Compound, System, Functional, Remark, Total electron-impact ionization cross section at 50 eV [Å²], Total electron-impact ionization cross section at 70 eV [Å²], Total electron-impact ionization cross section at 100 eV [Å²], Total electron-impact ionization cross section at 200 eV [Å²], Total electron-impact ionization cross section at 500 eV [Å²], Total electron-impact ionization cross section at 1000 eV [Å²]
gaseous InCl2(NMe3), name: dichloro(trimethylamine)indium, binary-encounter-Bethe (BEB) theory on Hartree-Fock orbitals with an ωB97M-V threshold, not checked against measurements, 18.8, 20.0, 19.5, 15.6, 9.27, 5.66
gaseous In(OiPr)2, name: diisopropoxoindium, binary-encounter-Bethe (BEB) theory on Hartree-Fock orbitals with an ωB97M-V threshold, not checked against measurements, 20.4, 22.2, 22.1, 18.1, 11.0, 6.76
gaseous GeEt3, name: triethylgermanium, binary-encounter-Bethe (BEB) theory on Hartree-Fock orbitals with an ωB97M-V threshold, not checked against measurements, 19.6, 20.5, 19.6, 15.2, 8.77, 5.27
gaseous ZrCl2(OH), name: dichloro(hydroxo)zirconium, binary-encounter-Bethe (BEB) theory on Hartree-Fock orbitals with an ωB97M-V threshold, not checked against measurements; Hartree-Fock's electronic state may differ from DFT's, 11.4, 12.1, 11.7, 9.32, 5.48, 3.32
gaseous Mo(allyl)(CO)2, name: (allyl)dicarbonylmolybdenum, binary-encounter-Bethe (BEB) theory on Hartree-Fock orbitals with an ωB97M-V threshold, not checked against measurements; Hartree-Fock's electronic state may differ from DFT's; a ground state's spin is unsure, 17.0, 18.1, 17.9, 14.5, 8.72, 5.34
gaseous SiMe2I, name: iododimethylsilicon, binary-encounter-Bethe (BEB) theory on Hartree-Fock orbitals with an ωB97M-V threshold, not checked against measurements, 14.3, 14.4, 13.5, 10.0, 5.62, 3.34
gaseous TiCpF2, name: (cyclopentadienyl)difluorotitanium, binary-encounter-Bethe (BEB) theory on Hartree-Fock orbitals with an ωB97M-V threshold, not checked against measurements; Hartree-Fock's electronic state may differ from DFT's, 13.5, 14.8, 14.9, 12.5, 7.69, 4.76
gaseous As(OEt)2, name: diethoxoarsenic, binary-encounter-Bethe (BEB) theory on Hartree-Fock orbitals with an ωB97M-V threshold, not checked against measurements, 15.5, 16.7, 16.5, 13.3, 7.91, 4.82
gaseous TiCpH, name: (cyclopentadienyl)hydridotitanium, binary-encounter-Bethe (BEB) theory on Hartree-Fock orbitals with an ωB97M-V threshold, not checked against measurements; Hartree-Fock's electronic state may differ from DFT's, 14.3, 14.9, 14.5, 11.5, 6.76, 4.11
gaseous RuMe4, name: tetramethylruthenium, binary-encounter-Bethe (BEB) theory on Hartree-Fock orbitals with an ωB97M-V threshold, "not checked against measurements; Hartree-Fock's electronic state may differ from DFT's; may be too high, from the shift of the highest orbital", 19.4, 20.1, 19.3, 15.2, 8.87, 5.36
gaseous CoH(CO)3, name: tricarbonylhydridocobalt, binary-encounter-Bethe (BEB) theory on Hartree-Fock orbitals with an ωB97M-V threshold, not checked against measurements; its ionization threshold is unsure; Hartree-Fock's electronic state may differ from DFT's, 9.58, 10.9, 11.4, 10.2, 6.69, 4.27
gaseous ZrF(OH)2, name: fluorodihydroxozirconium, binary-encounter-Bethe (BEB) theory on Hartree-Fock orbitals with an ωB97M-V threshold, not checked against measurements; Hartree-Fock's electronic state may differ from DFT's, 7.58, 8.43, 8.63, 7.42, 4.67, 2.91
gaseous Hf(NMe2)(OH)2, name: (dimethylamido)dihydroxohafnium, binary-encounter-Bethe (BEB) theory on Hartree-Fock orbitals with an ωB97M-V threshold, not checked against measurements; Hartree-Fock's electronic state may differ from DFT's, 14.9, 15.9, 15.7, 12.7, 7.60, 4.65
gaseous AlMe(hfac), name: (hexafluoroacetylacetonato)(methyl)aluminium, binary-encounter-Bethe (BEB) theory on Hartree-Fock orbitals with an ωB97M-V threshold, not checked against measurements, 16.4, 19.1, 20.0, 17.8, 11.4, 7.19
gaseous BH(NEt2), name: (diethylamido)hydridoboron, binary-encounter-Bethe (BEB) theory on Hartree-Fock orbitals with an ωB97M-V threshold, not checked against measurements, 14.0, 14.9, 14.5, 11.5, 6.71, 4.06
gaseous Zn(iPr), name: isopropylzinc, binary-encounter-Bethe (BEB) theory on Hartree-Fock orbitals with an ωB97M-V threshold, not checked against measurements, 11.1, 11.6, 11.2, 9.05, 5.54, 3.47
gaseous RhCp(C4H6), name: (butadiene)(cyclopentadienyl)rhodium, binary-encounter-Bethe (BEB) theory on Hartree-Fock orbitals with an ωB97M-V threshold, not checked against measurements; Hartree-Fock's electronic state may differ from DFT's, 24.2, 25.6, 25.1, 20.1, 11.9, 7.22
gaseous W(NtBu)2(NMe2), name: bis(tert-butylimido)(dimethylamido)tungsten, binary-encounter-Bethe (BEB) theory on Hartree-Fock orbitals with an ωB97M-V threshold, not checked against measurements; Hartree-Fock's electronic state may differ from DFT's, 34.6, 36.9, 36.1, 28.8, 17.0, 10.3
gaseous GeMe2I, name: iododimethylgermanium, binary-encounter-Bethe (BEB) theory on Hartree-Fock orbitals with an ωB97M-V threshold, not checked against measurements, 14.6, 14.7, 13.7, 10.2, 5.68, 3.38
gaseous RuMe2, name: dimethylruthenium, binary-encounter-Bethe (BEB) theory on Hartree-Fock orbitals with an ωB97M-V threshold, not checked against measurements; Hartree-Fock's electronic state may differ from DFT's, 11.9, 12.4, 12.0, 9.54, 5.63, 3.42
gaseous SiH2(NH2), name: amidodihydridosilicon, binary-encounter-Bethe (BEB) theory on Hartree-Fock orbitals with an ωB97M-V threshold, not checked against measurements, 6.65, 6.81, 6.44, 4.91, 2.80, 1.67
gaseous V(NH2)3, name: triamidovanadium, binary-encounter-Bethe (BEB) theory on Hartree-Fock orbitals with an ωB97M-V threshold, not checked against measurements; Hartree-Fock's electronic state may differ from DFT's, 10.8, 11.5, 11.4, 9.32, 5.63, 3.46
gaseous InMe(SiMe3), name: methyl(trimethylsilyl)indium, binary-encounter-Bethe (BEB) theory on Hartree-Fock orbitals with an ωB97M-V threshold, not checked against measurements, 19.2, 19.9, 19.0, 14.9, 8.68, 5.27
gaseous TaCl3, name: tantalum trichloride, binary-encounter-Bethe (BEB) theory on Hartree-Fock orbitals with an ωB97M-V threshold, not checked against measurements; Hartree-Fock's electronic state may differ from DFT's; a ground state's spin is unsure; spin-contaminated, 13.1, 13.6, 13.1, 10.2, 5.87, 3.53